Calculated properties

Calculations on the gas-phase ligand exchange ReCl5 + SiH2I2 → ReCl4I + SiH2ClI with transition-state theory with Eckart tunneling on ωB97M-V//ωB97X-D3(BJ) (ωB97X-V for some structures) (remark: not checked against measurements; strong spin-orbit coupling is left out) yield a log₁₀[k_∞(100 °C)/(cm³ molec⁻¹ s⁻¹)] of -22.7, a log₁₀[k_∞(200 °C)/(cm³ molec⁻¹ s⁻¹)] of -21.1, a log₁₀[k_∞(300 °C)/(cm³ molec⁻¹ s⁻¹)] of -20.1 and a log₁₀[k_∞(400 °C)/(cm³ molec⁻¹ s⁻¹)] of -19.3. Calculations on a surface Al atom (bonded to 3 N, and to C of the adsorbate; 1.6 Å below the adsorbate-free surface's top heavy atom) beside reacted InMe3 (split into C2H6In (on Al and F) and CH3 (on Al)) on AlN(0001), with three F for every four top Al atoms (coverage 1.00 per nm²) with r2SCAN ΔSCF on r2SCAN+rVV10 geometries (remark: its lab check passed, but had no case like this; the slab has an unscreened polarization field; the slab's own field lowers the top's lines by roughly 0.55 eV against the substrate's; other products may be lower) yield an aluminum 2p3/2 core-electron binding energy shift (ΔCEBE) from the same level in the substrate of -0.90 eV and an Al 2p3/2 core-level shift excluding final-state screening, relative to the same line of the substrate of -1.03 eV.